Simulation summary

Compound & Symmetry & Case & Functional & Result \\
\hline
AlLaMgPd$_{2}$ (100) surface & No. 129 & film thickness 6.4 Å & SevenNet-0 (machine-learned potential) & surface energy per unit area 0.84 J/m2 \\
Hf2InN & R-3m & As substituting for N, 1 in 7 & r2SCAN+SOC & substitutional energy 3.52 eV \\
HfRu$_{3}$Zr$_{2}$ & No. 164 & - & DFT-PBEsol & bulk elastic modulus 203 GPa \\
Ga$_{2}$InSe$_{2}$Te & No. 156 & neutral missing Ga atom (v$_{\mathrm{Ga}}$) (next to 1 In and 3 Se), 48-atom supercell & MS0 & highest spin moment of any atom 0.078 Bohr magnetons \\
AlCuFeTi & No. 216 & - & DFT-PBEsol & enthalpy of formation -0.33 eV per atom \\
Ir2Ni8Zn & C2/m & (100) surface, 12.2 Å film & DFT-r2SCAN & D(E) averaged from about 0.2 eV below to about 0.2 eV above E$_{F}$ 1.013 states/eV per atom; spin polarisation near the Fermi level -55.33 %; highest spin moment of any atom 1.098 Bohr magnetons \\
As$_{2}$Ga$_{2}$InSb (010) surface & No. 8 & film thickness 8.4 Å & DFT-HSE06 & calculated lowest direct bandgap 1.630 eV \\
HIOPb & No. 12 & freestanding sheet, N = 3 layers & rVV10 & electron affinity (EA) 3.90 eV \\
Al$_{3}$NbTi$_{2}$ (010) surface & No. 65 & film thickness 11.9 Å & DFT-PBEsol & D(E) averaged from about 0.2 eV below to about 0.2 eV above E$_{F}$ 0.758 states/eV per atom \\
CoMoNb$_{2}$ & No. 225 & - & optPBE-vdW & net magnetization 0.27 μB/atom \\
B2 RuTi & - & Mg incorporated on the Ru sublattice (Mg$_{\mathrm{Ru}}$), 1 in every 16 substituted & DFT (LDA) & D(E) averaged from about 0.4 eV below to about 0.4 eV above E$_{F}$ 0.382 states/eV per atom \\
hexagonal Si$_{2}$W & - & Al incorporated on the W sublattice (Al$_{\mathrm{W}}$), 1 in every 9 substituted & DFT-r2SCAN & substitutional energy 3.06 eV \\